Si-doped t-ZrO<sub>2</sub> (P42/nmc, 6.25% Si on cation sites), clamped to the polar phase's (111) plane at 0% biaxial strain, in its own lowest orientation, one quasi-random Zr30Si2O64 cell
functional: DFT-LDA
remark: not checked against measurements
orientationally averaged ε<sub>∞</sub>: 5.44

polar orthorhombic (Pca21) Hf0.5Zr0.5O2 with Pb on 6.25% of the cation sites and compensating vacancies on 3.12% of the O sites, stress-free, one quasi-random Hf15Zr15Pb2O62 cell
functional: r2SCAN meta-GGA
remark: not checked against measurements
orientationally averaged ε<sub>∞</sub>: 4.98

polar orthorhombic (Pca21) Hf0.5Zr0.5O2 with Mg on 3.12% of the cation sites and compensating vacancies on 1.56% of the O sites, stress-free, one quasi-random Zr16Hf15MgO63 cell
functional: HSE06 hybrid DFT
remark: not checked against measurements
orientationally averaged ε<sub>∞</sub>: 4.49

tetragonal (P42/nmc) HfO2 with La on 12.5% of the cation sites and compensating vacancies on 3.12% of the O sites, clamped to the polar phase's (111) plane at +2% biaxial strain, in its own lowest orientation, one quasi-random Hf28La4O62 cell
functional: r2SCAN meta-GGA
remark: not checked against measurements; the tetragonal cell is distorted, and is tetragonal only on average
orientationally averaged ε<sub>∞</sub>: 4.62

polar orthorhombic (Pca21) ZrO2 with Al on 6.25% of the cation sites, Ce on 3.12% of the cation sites and compensating vacancies on 1.56% of the O sites, stress-free, one quasi-random Zr29Al2CeO63 cell
functional: r2SCAN meta-GGA
remark: not checked against measurements
orientationally averaged ε<sub>∞</sub>: 5.00

P21/c ZrO<sub>2</sub> co-doped with 12.5% Y on the cation sublattice and 6.25% F on the anion sublattice, stress-free, one quasi-random Zr28Y4O60F4 cell
functional: DFT (PBEsol)
remark: not checked against measurements
orientationally averaged ε<sub>∞</sub>: 5.01

tetragonal (P42/nmc) ZrO2 with Sn on 3.12% of the cation sites and uncompensated vacancies on 1.56% of the O sites, stress-free, one quasi-random Zr31SnO63 cell
functional: r2SCAN meta-GGA
remark: not checked against measurements
orientationally averaged ε<sub>∞</sub>: 5.15

P42/nmc tetragonal Hf<sub>0.5</sub>Zr<sub>0.5</sub>O<sub>2</sub>, Be on 3.12% of cation sites, compensating O vacancies on 1.56% of O sites, clamped to the polar phase's (001) plane at +2% biaxial strain, in its own lowest orientation, one quasi-random Zr16Hf15BeO63 cell
functional: DFT (PBEsol)
remark: not checked against measurements; the tetragonal cell is distorted, and is tetragonal only on average
orientationally averaged ε<sub>∞</sub>: 4.98

tetragonal (P42/nmc) HfO2 with Y on 12.5% of the cation sites and compensating vacancies on 3.12% of the O sites, with the dopants clustered on neighbouring sites, stress-free, Hf28Y4O62 cell
functional: DFT (PBEsol)
remark: not checked against measurements; the tetragonal cell is distorted, and is tetragonal only on average; the cell is held, and may deform if free
orientationally averaged ε<sub>∞</sub>: 5.02

polar orthorhombic (Pca2_1) Hf<sub>0.5</sub>Zr<sub>0.5</sub>O<sub>2</sub>, La on 3.12% of cation sites, Al on 3.12% of cation sites, compensating O vacancies on 1.56% of O sites, stress-free, one quasi-random Hf15Zr15LaAlO63 cell
functional: DFT (PBEsol)
remark: not checked against measurements
orientationally averaged ε<sub>∞</sub>: 5.28

tetragonal (P42/nmc) ZrO2 with Se on 6.25% of the anion sites, stress-free, Zr32O60Se4 cell
functional: r²SCAN+rVV10
remark: not checked against measurements; the tetragonal cell is distorted, and is tetragonal only on average; the cell is held, and may deform if free
orientationally averaged ε<sub>∞</sub>: 5.58

t-Hf<sub>0.5</sub>Zr<sub>0.5</sub>O<sub>2</sub> (P42/nmc), clamped to the polar phase's (011) plane at 0% biaxial strain, in its own lowest orientation, one quasi-random Hf16Zr16O64 cell
functional: DFT-LDA
remark: not checked against measurements
orientationally averaged ε<sub>∞</sub>: 5.37